Calculated properties

[transition-state theory on CCSD(T)//PBE0-D3(BJ)] gas-phase reaction B(OEt)3 → BH(OEt)2 + MeCHO (remark: not checked against measurements): base-10 logarithm of the high-pressure limiting rate constant (in s⁻¹) at 200 °C = -18.7, base-10 logarithm of the high-pressure limiting rate constant (in s⁻¹) at 300 °C = -13.0, base-10 logarithm of the high-pressure limiting rate constant (in s⁻¹) at 400 °C = -9.0
[r²SCAN+rVV10] tetragonal (P42/nmc) Hf0.5Zr0.5O2, clamped to the polar phase's (011) plane at -3% biaxial strain, in its own lowest orientation, one quasi-random Hf16Zr16O64 cell (remark: this method missed its lab check; the tetragonal cell is distorted, and is tetragonal only on average): average clamped static dielectric constant = 18.7, out-of-plane static dielectric constant (constant strain, fourfold axis ~45° from the surface normal) = 14.9, lowest principal low-frequency permittivity at constant strain, electronic plus ionic = 13.8, intermediate principal low-frequency dielectric constant at constant strain, ionic plus electronic = 20.2, largest principal static ε_r at constant strain = 22.1
[ωB97M-V//r²SCAN+rVV10] 3-hexyne adsorbed on hydroxylated monoclinic HfO2(-111), with 2.3 terminal OH and 2.3 bridging OH per nm², 0.76 intact molecules per nm² (remark: not checked against measurements): binding energy to the surface (negative if bound) = -1.00 eV
[r²SCAN with HSE06 band edges] rutile titanium dioxide, Pd interstitial defect (remark: a lower state may be missing; a charge may not be stable): 0–0 transition energy for hole capture starting from charge state +3 = 1.79 eV, Franck–Condon shift for hole capture at charge +3 = 0.93 eV, average vibrational quantum for hole capture by a center of charge +3 = 63 meV, Huang–Rhys factor S (lower bound, hole capture, q = +3) = 14.7, classical activation energy for non-radiative capture of a hole by the defect with charge +3 = 0.20 eV, PL band width W(300 K) for hole capture by the +3 state = 0.62 eV
[PBEsol] bare Ru(0001), band of the up-and-down vibration of H bonded to three Ru (mixed with the rock of CH3 bonded to O; one mode per cell) at the reacting site before the step OMe* + H* → MeOH (earlier: MeOH dissociates at a bond to H), 1.0 nm² cell (remark: such values missed their lab check in r2SCAN+rVV10): vibrational frequency in the harmonic approximation = 1143 1/cm
[rev-vdW-DF2//r²SCAN+rVV10] amorphous Si₃N₄, surface groups: 4.3 NH₂/nm² + 4.3 NH/nm², reaction N-H* + Hf(MeCp)2Me(OMe) → N-Hf(MeCp)2Me* + MeOH (Hf(MeCp)2Me(OMe) = methoxo(methyl)bis(methylcyclopentadienyl)hafnium) at a full inhibitor layer of acetylacetone (enol) (bound by Hacac + NH2* → C5H7O2* + NH3; 3.4 per nm²), less one molecule per cell,, cell footprint 1.16 nm² (remark: not checked against measurements; a higher saddle may lie on the way; a spectator ligand has slipped on or left its metal; its edge-sharing tetrahedra may be unusually reactive; one patch of a glass that a learned potential made; the slab has a lower form): E_TS relative to the separated reactants = 2.68 eV, E_a from the adsorbed state = 3.48 eV, shift of the transition-state energy by the inhibitor, inhibited less uninhibited surface, each at its best site = 2.60 eV
[RPBE//rev-vdW-DF2] overall reaction RhH(PF₃)₄ (g) + AlH(CH₃)₂ (g) → RhAl (s) + 4PF₃ (g) + 2CH₄ (g) (remark: this method missed its lab check, putting depositions too far uphill): electronic reaction energy ΔE_r = -2.40 eV, Gibbs free energy of reaction at 200 °C and 1 bar partial pressure of each gas = -4.99 eV, Gibbs free energy of reaction at 300 °C and 1 bar partial pressure of each gas = -5.51 eV, Gibbs free energy of reaction at 400 °C and 1 bar partial pressure of each gas = -6.01 eV
[DD-PBE0] single N-for-O substitution in an amorphous oxide with cation composition In:Ga:Zn = 2:1:3, 4-fold O site, pre-defect distances 1.98/2.08 Å to Zn and 2.17/2.22 Å to In (remark: a learned potential made the glass; not checked against measurements, and a related check on crystals missed; one site in one model): reaction energy ΔE for V_O (charge 0) + ½N₂ → filled site (charge -1) with E_F at the conduction band minimum (negative if favourable) = -0.06 eV, reaction energy ΔE for V_O (charge +2) + ½N₂ → filled site (charge -1) with E_F at the conduction band minimum (negative if favourable) = -0.42 eV
[r2SCAN] amorphous InGaZnO₄ cooled from the melt at 3 K/ps, Ga atom (with a share of the trapped electrons; neighbours O at 1.85, 1.89 and 1.91 Å; nearest metal Ga at 2.57 Å; 1.72 Å from the defect) at an O vacancy (charge 0; the missing O was bonded to 1 In and 2 Ga; nearest metals Ga at 1.5 Å, Ga at 1.7 Å, In at 2.4 Å, In at 3.2 Å and Ga at 3.6 Å) (remark: such values missed their lab check; a learned potential made the glass): gallium-71 quadrupolar coupling C_Q = 15.5 MHz, asymmetry parameter η of the electric field gradient tensor = 0.36
[r²SCAN+rVV10] hydroxylated m-ZrO₂(1̄11) with 4.5 × 10¹⁴ bridging OH/cm², inhibitor layer of butylphosphonic acid (bound by BuPO3H2 + OH* → PC4H10O3* + H2O), inhibitor coverage 0.8 nm⁻² (molecules), 1.33 nm² cell: vacuum-aligned highest occupied level of the slab = -6.39 eV, lowest unoccupied level of the slab relative to vacuum = -1.97 eV
[optB86b-vdW] parallel bilayer InSe with AbbA BccB stacking, at 0.5 GPa vertical pressure, sites listed from the bottom up, capitals for anions (remark: not checked against measurements): electrostatic potential difference (vacuum above minus vacuum below) = -11.4 mV, interlayer shear mode (SM) frequency for rigid layers = 14.8 1/cm, LB mode frequency (rigid-layer approximation) = 26.4 1/cm, atom-averaged electrostatic potential of the upper layer minus that of the lower layer = -11.8 mV
[rev-vdW-DF2] CH₂CCH adsorbed on the Si-terminated NiSi₂(111) surface: nearest-neighbour C_ads–Si_surf distance = 1.85 Å, nearest-neighbour C_ads–Ni_surf distance = 2.10 Å, longest C-H bond length in the adsorbate = 1.11 Å, longest intra-adsorbate C-C bond length = 1.52 Å
[transition-state theory on r²SCAN+rVV10] bare (0001) face of cobalt, MoCl5 adsorbed on a full inhibitor layer of (dimethylamino)trimethylsilane (bound by SiMe3(NMe2) → SiC5H14N* + ½ H2; 2.0 per nm²), cell footprint 1.47 nm² (remark: not checked against measurements; the inhibitors move aside, over an unknown barrier; with estimated vibrations): molecular desorption activation energy from the local Arrhenius slope at 400 °C = 4.51 eV, log10 of the frequency factor for molecular desorption in s⁻¹ at 400 °C = 17.9, base-10 logarithm of the rate constant for desorption of the intact molecule in s⁻¹ at 250 °C = -25.6, base-10 logarithm of the rate constant for desorption of the intact molecule in s⁻¹ at 400 °C = -15.9, base-10 logarithm of the rate constant for desorption of the intact molecule in s⁻¹ at 550 °C = -9.7
[PBEsol] wurtzite GaN with Zn on 8.33% of the cation sites and Ta on 4.17% of the cation sites, stress-free, one quasi-random Ga42Zn4Ta2N48 cell, single domain (remark: not checked against measurements): stress-form piezoelectric constant (e33) = 0.82 C/m², stress-form piezoelectric constant (e31) = -0.41 C/m², stress-form piezoelectric constant (e15) = -0.27 C/m², effective thin-film piezoelectric coefficient e31,f = -0.64 C/m²
[r²SCAN-D4//ωB97X-D3(BJ)] gas-phase dissociation MoMeF2 → MoF2 + CH3 (remark: not checked against measurements): bond dissociation energy D_0 = 2.51 eV
[r²SCAN+rVV10] Cr in place of Al at the 180° domain wall on (21-30) in wurtzite AlN, an IDB* with a kink every 2½ cells, whose step moves those kinks, charge 0, one defect per 82 Å² of wall (remark: not checked against measurements): defect–domain-wall binding energy (positive = attractive) = 0.227 eV, absolute value of the defect energy difference between the two domains = 0.000 eV
[RPBE] Cu substituting for Al at the (211) twin boundary in θ-CuAl2, segregant areal density 1.36 nm^-2 (remark: not checked against measurements; may include another fault beside the boundary): energy of segregation from the same kind of site in bulk CuAl₂ to the most stable site (negative if bound) = -0.43 eV
[r²SCAN-D4//ωB97X-D3(BJ)] the gas-phase dissociative ionization e⁻ + Y(EtCp)3 → Y(EtCp)2 + EtCp⁺ + 2 e⁻ (remark: not checked against measurements; a ground state's spin is unsure): thermodynamic threshold (T = 0 K) = 11.58 eV
[RPBE//rev-vdW-DF2] BBB adsorbed on Si-terminated C54-TiSi2(111) (remark: the same calculation in rev-vdW-DF2 missed its lab check; the surface itself rearranges): reaction energy of formation from gaseous BH₃ and gaseous H₂ = -1.44 eV
[optB88-vdW//rev-vdW-DF2] dissociation of adsorbed SiClF into SiCl* and F* on Si-terminated TaSi₂(101̄2) (remark: not checked against measurements): reaction energy with each species adsorbed separately = -0.21 eV
[r²SCAN+rVV10] polar orthorhombic (Pca21) ZrO2 with La on 6.25% of the cation sites, Si on 3.12% of the cation sites and compensating vacancies on 1.56% of the O sites, stress-free, one quasi-random Zr29La2SiO63 cell, uniform polarization reversal through the tetragonal structure: volume per cation at the transition state = 34.49 Å³, calculated bandgap (at the transition state) = 4.0 eV
[dielectric-dependent range-separated hybrid r²SCAN] substitutional Sn on the Mo site in freestanding 2H-MoSe₂ monolayer (remark: such values missed their lab check): (+/0) donor level above the valence band = 0.61 eV, donor ionization energy (+/0) = 1.83 eV, (+1/0) charge transition level relative to the vacuum level = -5.38 eV, acceptor ionization energy (0/−) = 1.35 eV, (0/−) acceptor level below the conduction band = 1.08 eV, (0/-1) charge transition level relative to the vacuum level = -4.63 eV
[ωB97X-D3(BJ)] gaseous Fe(OH)⁺, quintet, cation of: hydroxoiron: Hirshfeld charge of the iron atom = 1.06 e, Hirshfeld charge on the OH ligand = -0.06 e, Hirshfeld spin density on Fe = 3.65, spin population (Hirshfeld) of the hydroxido ligand = 0.35
[PBEsol ΔSCF on r²SCAN+rVV10 geometries] α-cristobalite SiO₂(101) surface with 4.9 single silanol groups per nm², N atom (in C4H12N2Sn; bonded to 2 C and Sn) of the adsorbed product of the step O-Sn(NMe2)3* + H → O-Sn(NMe2)2* + HNMe2 (earlier: Sn(NMe2)4 binds at O-H and loses NMe2 as HNMe2), at a coverage of 0.61/nm² (remark: its lab check passed, but had no case like this; the product may have lower forms; about the mean of a spin-split line): N 1s BE (vs. E_vac of the adsorbate-free surface, one-point calibration to experiment) = 403.71 eV
[LAK on r²SCAN geometries] amorphous In-Ga-Zn oxide (In:Ga:Zn = 5:1:3), O atom (bonded to 2 In and 1 Zn; 3.30 Å from the defect) at interstitial H (charge +1; as a hydroxyl; nearest metals In at 2.6 Å, Zn at 2.6 Å, In at 2.6 Å, In at 2.6 Å and In at 2.7 Å) (remark: such values missed their lab check; a learned potential made the glass): NQCC C_Q for ¹⁷O = 3.85 MHz
[r²SCAN+rVV10] single Ag atom on freestanding InSe monolayer with one Se vacancy in the top Se layer, at the saddle point for penetration through the sheet: deformation energy of the sheet = 1.48 eV
[harmonic transition-state theory on rev-vdW-DF2] the reaction MoO(NH3)Cl4* → MoO(HCl)(NH2)Cl3* on Mo/N-terminated β-Mo2N(001) (remark: this method missed its lab check on barriers; a lower minimum than the products' lies just after the saddle): 300 °C reverse rate constant, log10(k/s⁻¹) = 11.3
[r²SCAN on HSE06 geometries] 4H-SiC [P63mc], Ge on Si's site next to a vacancy of C, 4H polytype, charge -1, spin 1/2, on the hexagonal site of C and the hexagonal site of Si, about C1 symmetry, nucleus: Si with 3 C at 1.91 to 2.02 Å and 1 Si at 2.56 Å, 2.96 Å from the atom with the most spin: Voronoi atomic spin population ρ = 0.074 electrons
[optB88-vdW//rev-vdW-DF2] CH3 adsorbed on Al/Sc-terminated Al3Sc(111) (remark: the same calculation in rev-vdW-DF2 missed its lab check on binding energies): ΔG of adsorption at 200 °C and a pressure of 10 Pa, harmonic adsorbate model = -0.91 eV, ΔG of adsorption at 300 °C and a pressure of 10 Pa, harmonic adsorbate model = -0.67 eV, ΔG of adsorption at 400 °C and a pressure of 10 Pa, harmonic adsorbate model = -0.44 eV
[harmonic transition-state theory on rev-vdW-DF2] NH* + * → H* + N* on Cu(111), with * a surface site (remark: this method missed its lab check on barriers): log10 of the rate constant of the forward reaction in s⁻¹ at 200 °C = -7.5, log10 of the rate constant of the forward reaction in s⁻¹ at 300 °C = -3.9, log10 of the rate constant of the forward reaction in s⁻¹ at 400 °C = -1.3, log10 of the reverse rate constant in s⁻¹ at 300 °C, per site at unit coverages = 6.1
[r²SCAN-D4//ωB97X-D3(BJ)] gaseous GaClBr2, name: dibromochlorogallium (remark: not checked against measurements): ionization energy (adiabatic) = 10.33 eV, vertical electron affinity EA_v = 0.74 eV, EA (adiabatic) = 2.09 eV, anion vertical electron detachment energy (VEDE) = 3.23 eV
[HSE06] Mg-doped m-Hf₀.₅Zr₀.₅O₂ (P21/c), 3.12 cat% Mg, with 1.56% compensating O vacancies, fully relaxed, single Zr₁₆Hf₁₅MgO₆₃ SQS: average clamped static dielectric constant = 17.9, lowest principal low-frequency permittivity at constant strain, electronic plus ionic = 15.2, intermediate principal low-frequency dielectric constant at constant strain, ionic plus electronic = 18.5, largest principal static ε_r at constant strain = 19.9